Q: What does r²SCAN+rVV10 give for GaIr3Se5 (Pmn21)?
A: The Young's modulus (Y) is 201 GPa.

Q: What does r²SCAN+rVV10 give for PbC6ClF (P1)?
A: The Young's modulus (Y) is 132 GPa.

Q: What does r²SCAN+rVV10 give for PO2 (Cm)?
A: The Young's modulus (Y) is 58 GPa.

Q: What does r²SCAN+rVV10 give for orthorhombic K2FeSe2 (#72)?
A: The Young's modulus (Y) is 29 GPa.

Q: What does r²SCAN+rVV10 give for orthorhombic LiTlPo (#62)?
A: The Young's modulus (Y) is 31 GPa.

Task: estimate the r²SCAN+rVV10 result for orthorhombic AgAuHgP2 (#63).
Answer: Young's modulus (Y) 57.6 GPa

Q: What does r²SCAN give for monoclinic V4Co2Ni3Si3 (#5)?
A: The Young's modulus (Y) is 340 GPa.

Task: estimate the r²SCAN result for NbSiSb (P4/nmm).
Answer: Young's modulus (Y) 256 GPa